r2SCAN meta-GGA predicts that TiAu4Al [C2/m] has an interband ε2 (0.5 eV) of 34, an interband ε2 (0.75 eV) of 29, an interband ε2 (1 eV) of 27, an interband ε2 (1.25 eV) of 28, an interband ε2 (1.5 eV) of 30 and an interband ε2 (2 eV) of 26.
r2SCAN meta-GGA predicts that Cu8PdCa3 [R3m, no. 160] has an interband ε2 (3 eV) of 7.5 and an interband ε2 (5 eV) of 5.1.
r2SCAN meta-GGA gives Al3ZnAu4La2 [P-4m2, no. 115] an interband ε2 (3 eV) of 6.6 and an interband ε2 (5 eV) of 8.2.
r2SCAN+rVV10 gives FeN2Se2 [C2/m, no. 12] an interband ε2 (3 eV) of 6.5 and an interband ε2 (5 eV) of 3.0.
r2SCAN meta-GGA gives Zn3CuY2 [Pmm2, no. 25] an interband ε2 (0.5 eV) of 76, an interband ε2 (0.75 eV) of 49, an interband ε2 (1 eV) of 26, an interband ε2 (1.25 eV) of 21, an interband ε2 (1.5 eV) of 14 and an interband ε2 (2 eV) of 9.0.
r2SCAN meta-GGA predicts that La2Pd3Zn4Ga [P-4m2] has an interband ε2 (3 eV) of 8.2 and an interband ε2 (5 eV) of 5.3.
r2SCAN meta-GGA gives ZnAu4Cu5 [C2/m, no. 12] an interband ε2 (0.5 eV) of 75, an interband ε2 (0.75 eV) of 23, an interband ε2 (1 eV) of 11, an interband ε2 (1.25 eV) of 6.4, an interband ε2 (1.5 eV) of 4.1 and an interband ε2 (2 eV) of 5.7.
r2SCAN meta-GGA gives Ga9Rh2Ba3 [Immm, no. 71] an interband ε2 (0.5 eV) of 43, an interband ε2 (0.75 eV) of 38, an interband ε2 (1 eV) of 33, an interband ε2 (1.25 eV) of 30, an interband ε2 (1.5 eV) of 24 and an interband ε2 (2 eV) of 18.